CaHg3Cd3O7HCl in #12, start: HSE06 by G0W0 from HSE06 with spin-orbit coupling -> calculated E_gap 2.96 eV